[hybrid DFT (HSE06)] cubic Dy2O3 (#206), substitutional As on the O site (As(O)): nearest-neighbour As–O distance, charge state +5 = 1.75 Å, off-center displacement of As (charge state +5) = 2.25 Å, nearest-neighbour As–O distance, charge state +3 = 1.82 Å, off-center displacement of As (charge state +3) = 2.19 Å, nearest-neighbour As–O distance, charge state +1 = 1.89 Å, off-center displacement of As (charge state +1) = 1.38 Å
[DD-RSH-CAM] LiNbO3-type LiO3Ta, substitutional As on the Li site (As(Li)) (remark: this charge state isn't settled): nearest-neighbour As–O distance, charge state +4 = 1.80 Å, off-center displacement of As (charge state +4) = 0.29 Å, nearest-neighbour As–O distance, charge state +2 = 1.88 Å, off-center displacement of As (charge state +2) = 0.29 Å
[DFT (r2SCAN)] HfSiO4 (I41/amd), As on Si's site: nearest-neighbour As–O distance, charge state +1 = 1.68 Å, off-center displacement of As (charge state +1) = 0.00 Å, nearest-neighbour As–O distance, charge state -1 = 1.83 Å, off-center displacement of As (charge state -1) = 0.42 Å
[DD-RSH-CAM] rhombohedral GaInO4Zn (#160), substitutional As on the In site (As(In)) (remark: this charge state isn't settled): nearest-neighbour As–O distance, charge state +2 = 1.86 Å, off-center displacement of As (charge state +2) = 0.01 Å, nearest-neighbour As–O distance, charge state 0 = 2.11 Å, off-center displacement of As (charge state 0) = 0.03 Å